Computed values

r2SCAN predicts that Ag3As2Cs3 (R-3m, rhombohedral) (on the lattice of Cs3Ag3P2) has a mean nearest-neighbour distance of 2.965 Å and a ⟨d_NN⟩ (As site, 3-fold coordination) of 2.531 Å. r²SCAN+D4 gives BaILuO6 (P312, trigonal) a wavenumber of the lowest-lying optical phonon at the Brillouin zone centre (negative if imaginary) of 64.64 cm⁻¹, a direction-averaged optical dielectric constant of 3.196, a long-wavelength index of refraction (isotropic average) of 1.788 and a birefringence n_∥ − n_⊥ relative to the optic axis of -0.129. r2SCAN gives ordered LiBaP0.5As0.5 (P-6m2, hexagonal) a cell volume per atom of 26.4 Å³/atom. MACE-MPA-0 (machine-learned potential) gives AgRuSnZn (F-43m, cubic) (remark: without LO-TO splitting) a maximum zone-center phonon frequency (no LO-TO splitting) of 159 cm⁻¹. PBEsol predicts that ordered Ca2SiSe0.5S3.5 (Pm, monoclinic) has a direction-averaged optical dielectric constant of 5.454 and a long-wavelength index of refraction (isotropic average) of 2.335. HSE06 predicts that TiW6 (R-3m, rhombohedral) has a calculated E_gap of 0.00 eV. r2SCAN predicts that AlBaNiPd (R3m, rhombohedral) has a crystallographic density D_x of 6.034 g cm⁻³, a mean nearest-neighbour distance of 2.683 Å, a cell length a of 4.311 Å, a unit-cell parameter c of 16.90 Å and a ⟨d_NN⟩ (Al site, 6-fold coordination) of 2.521 Å. SevenNet-l3i5 (machine-learned potential) predicts that Ba2SrPbPt2O6 (Cm) has a wavenumber of the lowest-lying optical phonon at the Brillouin zone centre (negative if imaginary) of -36.82 cm⁻¹. PBEsol gives YCu3Ga2 (Cmmm) a bulk modulus B of 118 GPa. PBEsol gives AgAsIn2S2 (I-4m2, tetragonal) a Hill-averaged shear modulus G_H of 18.66 GPa, a Young's modulus (Voigt–Reuss–Hill average) of 50.71 GPa, an elastic stiffness constant C11 of 95.71 GPa, an elastic stiffness constant C12 of 35.00 GPa, an elastic stiffness constant C13 of 51.30 GPa and an elastic stiffness constant C33 of 72.47 GPa. MACE-MPA-0 (machine-learned potential) predicts that Ba2Ta2Se2OF2 (I4/mmm) has a wavenumber of the lowest-lying optical phonon at the Brillouin zone centre (negative if imaginary) of -45.89 cm⁻¹. PET-OMat-S (machine-learned potential) predicts that RbScGeBr3Cl3 (P1) has a cell volume per atom of 35.1 Å³/atom. revM11 predicts that Br2Cl2Cs2I2Sn (Fmmm, orthorhombic) has a calculated E_gap of 6.41 eV. PBEsol gives Co2Ga2InMn (I4/mmm, tetragonal) a D(E) averaged from about 0.4 eV below to about 0.4 eV above E_F of 0.592 states/eV per atom, a spin polarization ratio near the Fermi energy of -10.97 %, a Hill-averaged shear modulus G_H of 68.63 GPa, a Young's modulus (Voigt–Reuss–Hill average) of 177.9 GPa, a highest Gamma-point phonon wavenumber of the calculated cell of 279.3 cm⁻¹ and a maximum local spin moment of 2.791 Bohr magnetons. optB88-vdW predicts that Cl3HgLi (C2/m, monoclinic) has a cell volume per atom of 24.2 Å³/atom. PBEsol+DMFT predicts that Zr5VC2N4 (P-6m2) has a largest screened d-shell local moment in the paramagnetic phase of 0.298 Bohr magnetons, a maximum short-time (τ = 0) d-shell moment of 1.769 Bohr magnetons and a quasiparticle mass enhancement 1/Z of 1.124. HSE06+D3(BJ) predicts that AlBiSe (P21/m) has a calculated smallest direct gap of 1.119 eV. rev-vdW-DF2 gives HfTiSi (P-62m) a cell volume per atom of 17.1 Å³/atom. MACE-MPA-0+D3(BJ) (machine-learned potential) predicts that ordered InTe0.5Se0.5 (Cm, monoclinic) (remark: doubtful: it relaxed to a cell whose proportions differ from the given one's by over 8%) has a wavenumber of the lowest-lying optical phonon at the Brillouin zone centre (negative if imaginary) of 54.37 cm⁻¹. rSCAN gives Al2S4Sr (I422, tetragonal) (on the lattice of BaAl2S4) a calculated smallest direct gap of 4.346 eV. LDA gives TiRh5 (Cmmm) a D(E) averaged from about 0.2 eV below to about 0.2 eV above E_F of 1.042 states/eV per atom. r2SCAN predicts that CaSr3S4 (P4/mmm) (+3% biaxial strain in the (100) plane, other dimensions held) has a static dielectric constant κ of 13.6. N12 gives Hf2Ni4Sb4Zr (I-42m, tetragonal) an electron band mass of 1.07 m₀. HSE06 gives InNb5 (P4/mmm, tetragonal) (+1.2% biaxial strain in the (001) plane) a cell volume per atom of 18.7 Å³/atom.